DFT results

Formula & Space group & System & Theory & Remark & Result \\
\hline
TiGaScZnO6 & P2/m & - & DFT-r2SCAN & - & average volume per atom 11.4 A^3/atom \\
Cu2RuLa2 & Cmcm & - & DFT-r2SCAN & - & rigidity modulus 18 GPa; Young's modulus of elasticity 49 GPa \\
Ta6Ru7 & P-1 & - & DFT-r2SCAN & - & density ρ 14.60 g/cc; E_compound − E_competing phases 46 meV/atom; cohesive energy E_c 7.44 eV atom⁻¹; density of states at the Fermi level 0.43 per eV per atom \\
TlBi4V5W4O32 & P1 & - & G0W0 from r2SCAN & - & calculated G0W0 band gap 2.38 eV \\
Tl2CS3 & C2/c & (31-1) surface & r2SCAN+rVV10 & - & surface energy γ 0.27 J/m^2 \\
Sc10Pt9 & I4/m & - & DFT-r2SCAN & - & density ρ 10.49 g/cc; E_compound − E_competing phases 16 meV/atom; cohesive energy E_c 6.07 eV atom⁻¹; density of states at the Fermi level 0.35 per eV per atom \\
Si5S2 & P-4m2 & - & r2SCAN+D4 & - & rigidity modulus 27 GPa; Young's modulus of elasticity 65 GPa \\
MgLaKTeO6 & I-4 & - & DFT-r2SCAN & - & average volume per atom 12.4 A^3/atom \\
TiAu2Te6 & P-3m1 & - & r2SCAN+D4 & - & density ρ 8.14 g/cc; E_compound − E_competing phases 83 meV/atom; density of states at the Fermi level 0.54 per eV per atom \\
Sn2Zr8N7(0001) surface & P-3m1 & - & r2SCAN+rVV10 & - & WF 5.14 eV \\
Ta2Zn2Ca3SiO12 & I41/acd & - & DFT-r2SCAN & - & bulk elastic modulus 131 GPa \\
Ga10Mg3As12 & P3m1 & - & DFT-r2SCAN & - & average volume per atom 23.0 A^3/atom \\
Ta2TiSc2N5(01-12) surface & R-3m & - & DFT-r2SCAN & - & surface energy γ 2.04 J/m^2 \\
2H-tungsten sulfide selenide(11-20) surface & P63mc & - & r2SCAN+rVV10 & - & surface energy γ 1.60 J/m^2 \\
ZnGe2Se3 & Pmmn & - & DFT-HSE06 & - & calculated smallest direct gap 1.84 eV; calculated band gap including spin-orbit coupling 1.54 eV \\
Sc3InN2 & P63/mmc & (10-10) surface & DFT-r2SCAN & - & WF 3.24 eV \\
Ti9Al2Ni4O25 & P21 & - & r2SCAN+U & - & ΔE_f -2.87 eV atom⁻¹ \\
BaSi6ON8 & Imm2 & - & DFT-r2SCAN & - & magnetization M 0.00 μB per atom \\
Sr2BiAlO6 & P21/c & - & DFT-r2SCAN & - & ΔE_f -2.48 eV atom⁻¹ \\
samarium nickel oxide & R-3 & - & r2SCAN+U & 4f moments left out & magnetization M 0.20 μB per atom \\
SrAl2S4 & I422 & - & an estimate of Ce³⁺'s light (r2SCAN+U ΔSCF and a learned potential's force constants) & - & estimated Stokes shift of the Ce³⁺ emission 0.06 eV; est. emission FWHM per band (Ce³⁺ doublet, 300 K) 92 meV \\
BiNiLa2(101) surface & Pnma & - & RPBE & on (101), C next to La, H to La and Ni & RPBE activation energy for CH4 dissociation from the gas phase 1.08 eV; E_TS for CH4 dissociation in RPBE 1.08 eV; final-state energy E_FS for CH4 dissociation (adjacent fragments, RPBE) -0.42 eV \\
Ti5Cu2O12(100) surface & P21/c & - & r2SCAN+U & - & valence band maximum below the vacuum level 6.15 eV \\
GaNb2Ge2Si & Pmma & - & DFT-r2SCAN & - & rigidity modulus 54 GPa; Young's modulus of elasticity 144 GPa \\
Li3SiS & R-3m & - & DFT-r2SCAN & - & rigidity modulus 35 GPa; Young's modulus of elasticity 84 GPa \\
Al4TiSc(211) surface & F-43m & - & DFT-r2SCAN & - & surface energy γ 1.52 J/m^2 \\
CaSr2Li2Na2Si2N6 & Cm & - & DFT-HSE06 & - & calculated electronic band gap 3.08 eV \\
divanadium trisulfide(10-1) surface & P21/m & - & RPBE & - & E_ads(H) from RPBE 0.65 eV \\
IrLaO5 & P-1 & - & DFT-r2SCAN & - & ΔE_f -1.65 eV atom⁻¹ \\
NbIrBa2O6 & Fm-3m & - & DFT-r2SCAN & - & bulk elastic modulus 186 GPa \\
Au6Ni11Si(0001) surface & P-3 & slab: large & DFT-r2SCAN & - & r²SCAN ΔE_ads(O) 2.67 eV; *OOH adsorption energy ΔE from r2SCAN 4.43 eV; E_ads(O) − E_ads(OOH) (r²SCAN) -1.76 eV \\
Hf3S4 & P63/m & - & DFT-r2SCAN & - & ΔE_f -1.68 eV atom⁻¹ \\